Computed values

| compound | space group | method | result | measured |
|---|---|---|---|---|
| Be2Ir4GaAl | R-3m | PET-OMat-S (machine-learned potential) | elastic constant C44 121.7 GPa; Poisson's ratio (Hill average) 0.296; longitudinal speed of sound in a polycrystal 5.135 km/s; transverse speed of sound in a polycrystal 2.763 km/s; elastic Debye temperature 394.8 K | - |
| ClNNi2 | P-4m2 | PET-OMat-S (machine-learned potential) | elastic constant C44 3.81 GPa; Poisson's ratio (Hill average) 0.411; longitudinal speed of sound in a polycrystal 4.349 km/s; transverse speed of sound in a polycrystal 1.687 km/s; elastic Debye temperature 239.9 K | - |
| Mg3O5Zn2 | R-3m | MACE-MPA-0 (machine-learned potential) | elastic constant C44 65.17 GPa | - |
| Ta2V2CN3 | P3m1 | MACE-MPA-0 (machine-learned potential) | elastic constant C44 104.6 GPa | - |
| Ta2Zr3C5 | P-6m2 | SevenNet-l3i5 (machine-learned potential) | elastic constant C44 5.99 GPa | - |
| fcc Ru | - | LDA | elastic constant C44 275.0 GPa; Poisson's ratio (Hill average) 0.260; longitudinal speed of sound in a polycrystal 7.080 km/s; transverse speed of sound in a polycrystal 4.035 km/s; elastic Debye temperature 565.1 K | Ru (A3, P63/mmc): Debye temperature 580 K; Ru (P63/mmc): longitudinal speed of sound 6728 m/s, or 6.728 km/s (polycrystal, 293 K); Ru (hcp, P63/mmc): Poisson's ratio 0.25 (298 K, annealed), transverse speed of sound 3740 m/s |
| Y4GaN5 | R3m | PET-MAD-S 1.6 (machine-learned potential) | elastic constant C44 29.20 GPa; Poisson's ratio (Hill average) 0.366; longitudinal speed of sound in a polycrystal 5.830 km/s; transverse speed of sound in a polycrystal 2.679 km/s; elastic Debye temperature 350.1 K | - |
| Cs2I3Na | P-3m1 | PET-MAD-S 1.6 (machine-learned potential) | elastic constant C44 9.39 GPa | - |
| Ga2N4NbTa | P-6m2 | PET-OMat-S (machine-learned potential) | elastic constant C44 136.5 GPa | - |
| Cs4SnWCl12 | P4/mmm | PET-MAD-S 1.6 (machine-learned potential) | elastic constant C44 9.00 GPa | - |
| Al2NP | R3m | GGA-PBEsol | elastic constant C44 45.55 GPa | - |
| Cd2SSe | P4/mmm | PW91 | elastic constant C44 29.50 GPa | - |
| AgAlCaLi | F-43m | GGA-PBE | elastic constant C44 12.86 GPa; Poisson's ratio (Hill average) 0.379; longitudinal speed of sound in a polycrystal 3.909 km/s; transverse speed of sound in a polycrystal 1.727 km/s; elastic Debye temperature 213.0 K | - |
| HgO4Zn3 | P3m1 | SevenNet-0 (machine-learned potential) | elastic constant C44 18.46 GPa; Poisson's ratio (Hill average) 0.397; longitudinal speed of sound in a polycrystal 4.606 km/s; transverse speed of sound in a polycrystal 1.906 km/s; elastic Debye temperature 268.4 K | - |
| As2CdSi | P3m1 | PET-MAD-S 1.6 (machine-learned potential) | elastic constant C44 22.11 GPa; Poisson's ratio (Hill average) 0.328; longitudinal speed of sound in a polycrystal 4.281 km/s; transverse speed of sound in a polycrystal 2.167 km/s; elastic Debye temperature 247.6 K | - |
| AgCuTi2 | P4mm | PET-OMat-S (machine-learned potential) | elastic constant C44 83.33 GPa; Poisson's ratio (Hill average) 0.315; longitudinal speed of sound in a polycrystal 5.092 km/s; transverse speed of sound in a polycrystal 2.646 km/s; elastic Debye temperature 351.7 K | - |
| Li2ZnVO4 | P-6m2 | PET-OMat-S (machine-learned potential) | elastic constant C44 66.96 GPa | - |
| AlInGa2O6 | R3 | SevenNet-l3i5 (machine-learned potential) | elastic constant C44 74.95 GPa; Poisson's ratio (Hill average) 0.304; longitudinal speed of sound in a polycrystal 7.067 km/s; transverse speed of sound in a polycrystal 3.753 km/s; elastic Debye temperature 572.0 K | - |
| rock-salt CNb | Fm-3m | GGA-PBEsol | elastic constant C44 172.8 GPa; Poisson's ratio (Hill average) 0.227; longitudinal speed of sound in a polycrystal 8.765 km/s; transverse speed of sound in a polycrystal 5.210 km/s; elastic Debye temperature 772.3 K | C44 150 GPa (rock salt, single crystal), Poisson's ratio 0.22 (298 K), Debye temperature 742 K (from elastic constants, per gram-atom of alloy) |
| Al2AsP | R3m | MACE-MPA-0 (machine-learned potential) | elastic constant C44 34.74 GPa | - |
| Al4AsP3 | R3m | GFN1-xTB (tight binding) | elastic constant C44 30.86 GPa; Poisson's ratio (Hill average) 0.281; Vickers hardness (empirical estimate) 5.354 GPa; longitudinal speed of sound in a polycrystal 6.605 km/s; transverse speed of sound in a polycrystal 3.647 km/s; elastic Debye temperature 435.3 K | - |
| HfCrN2 | P4/mmm | MACE-MPA-0 (machine-learned potential) | elastic constant C44 70.90 GPa; Poisson's ratio (Hill average) 0.310; longitudinal speed of sound in a polycrystal 5.840 km/s; transverse speed of sound in a polycrystal 3.064 km/s; elastic Debye temperature 467.9 K | - |
| Cu2GaScO4 | P-3m1 | SevenNet-0+D3(BJ) (machine-learned potential) | elastic constant C44 12.81 GPa | - |
| Cr3FeSi4 | R3 | MACE-MPA-0 (machine-learned potential) | elastic constant C44 108.9 GPa | - |